DFT results

r2SCAN+U gives monoclinic F<sub>6</sub>KNpRb<sub>2</sub> (space group P2<sub>1</sub>/c) a magnetisation of 0.22 T.
r²SCAN gives hexagonal Fe<sub>2</sub>Ga (space group P-62m) a magnetisation of 1.61 T and a spin polarisation at Fermi level of -20 %.
r²SCAN predicts that rhombohedral CrLi<sub>3</sub>S<sub>8</sub>U<sub>3</sub> (space group R-3m) has a magnetisation of 0.40 T and a spin polarisation at Fermi level of 100 %.
r²SCAN predicts that hexagonal O<sub>9</sub>PuRb<sub>2</sub>Si<sub>3</sub> (space group P6<sub>3</sub>/m) has a magnetisation of 0.20 T.
r²SCAN gives ScZrCu (space group I4mm) a magnetisation of 0.12 T and a spin polarisation at Fermi level of -35 %.
r²SCAN predicts that Fe2Pd5Au2 (space group C2/m) has a magnetisation of 0.69 T and a spin polarisation at Fermi level of -56 %.
r2SCAN+U predicts that trigonal Br<sub>6</sub>CaNaU (space group P-31c) has a magnetisation of 0.11 T.
r²SCAN predicts that orthorhombic NiPtRuTi (space group Pmmm) has a magnetisation of 0.13 T and a spin polarisation at Fermi level of -1 %.
r²SCAN gives Y2ScMg (space group P4mm) a magnetisation of 0.007 T and a spin polarisation at Fermi level of -7 %.
r2SCAN+rVV10 gives monoclinic FeNb<sub>3</sub>Se<sub>10</sub> (space group Pm) a magnetisation of 0.092 T and a spin polarisation at Fermi level of 40 %.
r2SCAN+U predicts that monoclinic Ac<sub>2</sub>CoCuO<sub>6</sub> (space group C2/m) has a magnetisation of 0.19 T.
r²SCAN gives Fe2Si (space group Pnma) a magnetisation of 1.53 T and a spin polarisation at Fermi level of -42 %.
r²SCAN predicts that monoclinic PdPt<sub>8</sub>Rh<sub>4</sub> (space group C2/m) has a magnetisation of 0.41 T and a spin polarisation at Fermi level of 12 %.
r²SCAN predicts that Ca2RhIrO6 (space group C2/m) has a magnetisation of 0.21 T and a spin polarisation at Fermi level of -99 %.
r²SCAN gives orthorhombic La<sub>3</sub>PdSi<sub>2</sub> (space group Pnma) a magnetisation of 0.068 T and a spin polarisation at Fermi level of 73 %.
r²SCAN predicts that rhombohedral Al<sub>3</sub>MnPd<sub>4</sub> (space group R-3m) has a magnetisation of 0.45 T and a spin polarisation at Fermi level of -12 %.
r²SCAN gives orthorhombic B<sub>4</sub>CrMo<sub>3</sub> (space group Amm2) a magnetisation of 0.26 T and a spin polarisation at Fermi level of 8 %.
r2SCAN+U+rVV10 gives trigonal Cl<sub>9</sub>Cs<sub>3</sub>Mn<sub>2</sub>Na (space group P-3m1) a magnetisation of 0.26 T and a spin polarisation at Fermi level of 100 %.
r2SCAN+U gives orthorhombic F<sub>6</sub>Hg<sub>2</sub>MoTl (space group Immm) a magnetisation of 0.054 T.
r2SCAN+U predicts that orthorhombic O<sub>11</sub>UW<sub>3</sub> (space group Pmma) has a magnetisation of 0.097 T and a spin polarisation at Fermi level of 58 %.
r²SCAN predicts that monoclinic Gd<sub>4</sub>O<sub>4</sub>Se<sub>4</sub>V (space group C2/m) has a magnetisation of 0.046 T.
r²SCAN predicts that tetragonal CuNiPt (space group P4/nmm) has a magnetisation of 0.30 T and a spin polarisation at Fermi level of -35 %.
r2SCAN+U predicts that orthorhombic Ba<sub>4</sub>Cu<sub>5</sub>O<sub>14</sub>PdY<sub>2</sub> (space group Fmmm) has a magnetisation of 0.041 T and a spin polarisation at Fermi level of -30 %.
r²SCAN gives hexagonal BGd<sub>3</sub>O<sub>9</sub>W (space group P6<sub>3</sub>) a magnetisation of 0.48 T.
r2SCAN+U+rVV10 gives CrCl3·6H2O (space group R-3c) a magnetisation of 0.15 T.
r2SCAN+rVV10 predicts that monoclinic Rb<sub>2</sub>S<sub>4</sub>SrU (space group P2/m) has a magnetisation of 0.10 T.
r2SCAN+U predicts that orthorhombic Cd<sub>2</sub>F<sub>8</sub>LiMo (space group Cmmm) has a magnetisation of 0.21 T.
r2SCAN+U+rVV10 gives trigonal Ag<sub>2</sub>Br<sub>9</sub>Rb<sub>3</sub>V (space group P-3m1) a magnetisation of 0.077 T and a spin polarisation at Fermi level of -64 %.
r²SCAN gives monoclinic CrNa<sub>2</sub>S<sub>6</sub>Ti<sub>2</sub> (space group C2/m) a magnetisation of 0.22 T.
r2SCAN+U gives monoclinic F<sub>6</sub>MoZn (space group C2/m) a magnetisation of 0.20 T.
r²SCAN gives Li4Np3TiS8 (space group R-3m) a magnetisation of 0.47 T and a spin polarisation at Fermi level of 100 %.
r²SCAN gives cubic PdPt<sub>7</sub> (space group Fm-3m) a magnetisation of 0.15 T and a spin polarisation at Fermi level of 0.0 %.